a-InGaZnO4, O atom (bonded to 1 In, 1 Ga and 2 Zn; 2.58 Å from the defect) at an O vacancy holding two H (charge 0; as two H on metals; the missing O was bonded to 3 In and 1 Zn; nearest metals Zn at 1.9 Å, In at 2.2 Å, In at 2.2 Å, In at 2.3 Å and Zn at 3.0 Å) by r2SCAN (remark: not checked against measurements; a learned potential made the glass; with the core hole its sign may differ) -> O 1s XPS binding energy shift (initial-state approximation) referenced to the mean of all O sites in the defect-free film -0.19 eV, initial-state contribution to the O 1s binding energy shift, referenced to the same atom with no defect present 0.06 eV
α-cristobalite SiO2(101) with 4.9 single silanols per nm², reaction O-SiMe2(NMe2)* + H → O-SiMe2* + HNMe2 (ligand's removal by a hydrogen atom; following O-H* + SiMe2(NMe2)2 → O-SiMe2(NMe2)* + HNMe2; the grafted Si is bonded to one O of the surface), 1.63 nm² cell by HSE06-D3(BJ)//r2SCAN+rVV10 with a CCSD(T) cluster correction (remark: not checked against measurements) -> reactant adsorption energy (negative if bound) -0.03 eV, reaction energy with both reactants and products at infinite separation 0.49 eV